{"compound": "Rh6Zn5B", "space_group": "Immm", "system": "(001) surface, 6.1 Å film", "method": "GGA-PBEsol", "density of states within about 0.2 eV of the Fermi energy [states/eV per atom]": 1.008}
{"compound": "MgSc2In", "space_group": "Fm-3m", "system": "neutral Mg-on-Sc antisite, 32-atom cell, from the pure elements", "method": "optB86b-vdW", "remark": "doubtful: it includes the strain energy of another functional's geometry", "formation energy [eV]": 0.46}